First-principles data

the insertion of AlCl into H3Si-NH2
functional: MP2 (Psi4)
binding energy E_b of the complex: 32.17 kJ mol⁻¹
activation barrier for insertion: 62.38 kJ mol⁻¹
energy change of the reaction: -120.31 kJ mol⁻¹